{"formula": "CHCNCH on the (10-11) surface of ruthenium", "xc": "rev-vdW-DF2", "shortest adsorbate-to-substrate C–Ru bond distance [Å]": 2.02, "shortest adsorbate-to-substrate N–Ru bond distance [Å]": 2.25, "r_max(C–H), adsorbate-internal bonds [Å]": 1.11, "C–C bond length in the adsorbate [Å]": 1.43, "r_max(C–N), adsorbate-internal bonds [Å]": 1.38}